DFT results

At the rev-vdW-DF2 level, the reaction Sc(Me-amd)Cp2* → Sc(CH3NC(CH3)NCH2)Cp2* + H* on Al/Sc-terminated Al3Sc(111) precovered with 6.9 CH3 per nm² (2.03 nm² cell, Me-amd: N,N'-dimethylacetamidinate) shows a C-H bond length in the transition state (breaking bond) of 1.88 angstrom, a magnitude of the imaginary frequency at the transition state in the rigid-slab approximation of 830 cm-1, a Q_ads^TS (Bader, net) of -0.41 e and a zero-point vibrational energy correction to the forward reaction barrier of -0.18 eV. At the rev-vdW-DF2 level, bond cleavage in adsorbed CHOH yielding COH* + H* on the Mo/Si termination of tetragonal MoSi2(110) shows a C-H bond length in the transition state (breaking bond) of 1.48 angstrom, a magnitude of the imaginary frequency at the transition state in the rigid-slab approximation of 692 cm-1, a Q_ads^TS (Bader, net) of -1.47 e and a zero-point vibrational energy correction to the forward reaction barrier of -0.15 eV. According to rev-vdW-DF2, the cleavage of CH2CHCHC* into CHCHCHC* and H* on Al/Cu-terminated η2-CuAl(001) (setting with b shortest and a longest) has a C-H bond length in the transition state (breaking bond) of 1.73 angstrom, a magnitude of the imaginary frequency at the transition state in the rigid-slab approximation of 858 cm-1, a Q_ads^TS (Bader, net) of -2.60 e and a zero-point vibrational energy correction to the forward reaction barrier of -0.16 eV. At the rev-vdW-DF2 level, CH3CH(CH3)OH(ads) → CH3CH(CH2)OH(ads) + H(ads) on Me-amd-precovered (2.5 nm⁻²) Rh(111) (1.57 nm² cell, Me-amd: N,N'-dimethylacetamidinate) shows a C-H bond length in the transition state (breaking bond) of 1.56 angstrom, a magnitude of the imaginary frequency at the transition state in the rigid-slab approximation of 783 cm-1, a Q_ads^TS (Bader, net) of -0.14 e and a zero-point vibrational energy correction to the forward reaction barrier of -0.18 eV. According to rev-vdW-DF2, the reaction Ni(CH2CHCH2)(Cp)* → Ni(CH2CHCH)(Cp)* + H* on Ni-terminated δ-Ni2Si(100) (axes b < a < c) precovered with 7.6 H per nm² (1.05 nm² cell) (remark: the barrier may be too high, as the path starts above the reactants' lowest state; the layer rearranges into a higher form than its reference, and a lower one may exist) has a C-H bond length in the transition state (breaking bond) of 1.96 angstrom, a magnitude of the imaginary frequency at the transition state in the rigid-slab approximation of 388 cm-1, a Q_ads^TS (Bader, net) of -0.60 e and a zero-point vibrational energy correction to the forward reaction barrier of -0.13 eV. According to rev-vdW-DF2, the reaction Ru(tmm)(CO)3* → Ru(CH2C(CH)CH2)(CO)3* + H* on Ru(0001) precovered with 7.5 CO per nm² (1.59 nm² cell, tmm: trimethylenemethane) has a C-H bond length in the transition state (breaking bond) of 1.64 angstrom, a magnitude of the imaginary frequency at the transition state in the rigid-slab approximation of 806 cm-1, a Q_ads^TS (Bader, net) of -0.72 e and a zero-point vibrational energy correction to the forward reaction barrier of -0.14 eV. At the rev-vdW-DF2 level, CCCH2CH2C(O)O* → CCCH2CHC(O)O* + H* on Ir(100) shows a C-H bond length in the transition state (breaking bond) of 1.41 angstrom, a magnitude of the imaginary frequency at the transition state in the rigid-slab approximation of 728 cm-1, a Q_ads^TS (Bader, net) of -1.11 e and a zero-point vibrational energy correction to the forward reaction barrier of -0.20 eV. At the rev-vdW-DF2 level, the bond-breaking step (CH3)2NNH2* → CH3N(CH2)NH2* + hydrogen adatom on molybdenum (110) with a preadsorbed NH density of 10.7 nm⁻² (surface cell area 1.12 nm²) shows a C-H bond length in the transition state (breaking bond) of 1.47 angstrom, a magnitude of the imaginary frequency at the transition state in the rigid-slab approximation of 1037 cm-1, a Q_ads^TS (Bader, net) of -0.30 e and a zero-point vibrational energy correction to the forward reaction barrier of -0.12 eV.